First-principles data

compound & system & method & remark & net Ir GPC at 100 °C [atoms/nm²] \\
\hline
thermal ALD-Ir on Ir(111) (precursor: Ir(MeCp)(chd), reactant: H$_2$) & doses: 10 Pa for 2 s then 100 Pa for 10 s, with 5 s purges, chd: 1,3-cyclohexadiene & a mean-field microkinetic model on optB88-vdW//rev-vdW-DF2 (worse than guessing on published processes) & this model missed its lab check; the model has no sink for the precursor's carbon, so any that stays limits growth; no growth of Ir, with solid C favoured; that may be false, as this functional puts deposition too far uphill; not yet steady & 0.00 \\